DFT results

- Mn<sub>5</sub>Ge (R32, No. 155): DFT-r2SCAN (remark: not the ground state; doubtful) single-crystal elastic constant C44 70.70 GPa, Poisson's ratio (Voigt–Reuss–Hill average) 0.209, longitudinal wave velocity of the polycrystalline aggregate 4.863 km s⁻¹, transverse sound velocity v<sub>t</sub> of the polycrystalline aggregate 2.950 km s⁻¹, Debye temperature from elastic constants 397.2 K